boron nitride (BN) (F-43m, cubic), -0.8% biaxial strain in the (001) plane; GFN1-xTB (tight binding); strain energy: 2.015 meV atom⁻¹; average of the two in-plane principal stresses (tension taken as positive): -6.938 GPa
Co7 Hf4 In15 Ti4 (Imm2, orthorhombic); PBE; maximum local spin moment: 0.590 μ_B
Ni6GaAl (P4/mmm), -1.5% biaxial strain in the (001) plane; PBEsol; perpendicular strain ε⊥ along the (001) normal: 1.902 %
ordered GeS0.5Se0.25Te0.25 (Pmmm, orthorhombic); PET-OMAD-S (machine-learned potential); volume per atom: 21.5 Å³ per atom
ordered Mn2In0.5Al0.5B2 (Cmmm, orthorhombic); PET-OMat-S (machine-learned potential) (remark: doubtful: it relaxed to a cell whose proportions differ from the given one's by over 8%); lowest ω_opt(Γ) (< 0 if imaginary): 114.4 1/cm
Se4 Sn1 V1 (P-3m1, trigonal), -1.5% uniaxial strain along [11-20]; PBE+D3(BJ); a-axis length: 3.647 Å; lattice constant c: 11.71 Å; mass density: 6.037 g/cm3; mean nearest-neighbor separation: 2.604 Å; shortest Sn–neighbor distance in the first coordination shell: 2.673 Å; maximum first-shell bond length around tin: 2.682 Å
Ge2 O6 Sn1 (C222, orthorhombic); PBEsol; volume per atom: 18.3 Å³ per atom
body-centered cubic sodium, at 4 GPa; PW91; electronic density of states near the Fermi level (within about 0.2 eV): 0.380 states/eV per atom; mean magnitude of the group velocity on the Fermi surface: 11.74 10⁵ m/s; direction-averaged Drude plasma frequency: 6.950 eV; direction-averaged ρλ: 11.56 10⁻¹⁶ Ω m²; vs experiment: Na (bcc, Im-3m) at ambient pressure: plasma energy 5.71 eV (optical)
Ca2 Ge1 N4 Ti1 (I-4, tetragonal), -3% uniaxial strain along [100]; PBEsol; computed VBM–CBM gap: 2.81 eV
WC-type vanadium mononitride; PBE; mean magnitude of the group velocity on the Fermi surface: 2.422 10⁵ m/s; relative energy vs. the P63/mmc polymorph: -69.60 meV atom⁻¹
ordered Hf0.25Zr0.25Ti0.5Si (Pm, monoclinic), +2.25% biaxial strain in the (010) plane; SevenNet-l3i5 (machine-learned potential); volume per atom: 16.8 Å³ per atom
Mo1 S4 Ta1 (P-6m2, hexagonal), +3% biaxial strain in the (0001) plane; rSCAN; electronic density of states near the Fermi level (within about 0.2 eV): 0.410 states/eV per atom